Computed values

LiPd2In4 (P4/mmm) was studied in r2SCAN, where its shear modulus G equals 34 GPa and its modulus of elasticity equals 91 GPa.
SrCoGa4 (Pmma) was studied in PBEsol, where its shear modulus G equals 41 GPa and its modulus of elasticity equals 102 GPa.
ScMgIn (P-62m) was studied in r2SCAN+rVV10, where its shear modulus G equals 45 GPa and its modulus of elasticity equals 110 GPa.
Within r2SCAN+U+rVV10, CuMn3Br8 (C2/m) is found to have a shear modulus G of 12 GPa and a modulus of elasticity of 30 GPa.